AlCu3, (111) film, about 8 Å thick, with Fe for the outermost Al / GGA-PBE / work function 4.8 eV